| Compound | System | Functional | Remark | Result |
|---|---|---|---|---|
| cyclo[C(CC)CCC(CH2)CHCH]* on Ru(10-15) | - | rev-vdW-DF2 | this method missed its lab check | formation energy relative to CH4(g) and H2(g) 8.05 eV |
| Mo(110), with half a layer of O in threefold hollows (2×1) | surface Mo atom (bonded to O and 10 Mo, and to O of the adsorbate; 1.1 Å below the adsorbate-free surface's top heavy atom) beside reacted acetylacetone (enol) (split into C5H7O2 (on Mo) and H (on Mo)), coverage 0.89 per nm² | RPBE ΔSCF on r²SCAN+rVV10 geometries | its lab check passed, but had no case like this; other products may be lower | Mo 3d5/2 core-electron binding energy (CEBE) from EF on a scale anchored to one measured line 228.10 eV; Mo 3d5/2 relative binding energy (substrate line set to zero) 0.21 eV |